Computed values

r2SCAN + a Boltzmann size-effect model predicts that Sc$_{3}$MgRu$_{2}$ in P4/mmm (monocrystalline with (101) top facet, current flow in the plane of that facet and normal to [010], zero surface specularity) (remark: not checked against measurements; its bulk resistivity comes from a calculation that missed its lab check) has a square-wire resistivity at 295 K (5 nm wide) of 26.2 μΩ cm, a square-wire resistivity at 295 K (10 nm wide) of 18.3 μΩ cm and a square-wire resistivity at 295 K (20 nm wide) of 14.3 μΩ cm.